Calculated properties

HSE06 run on diamond cubic Si in Fd-3m, interstitial Be, charge +1, spin 1/2, about D3d symmetry finished: summed spin population Σρ(Be) = 0.36 electrons, summed spin population Σρ(Si) = 0.64 electrons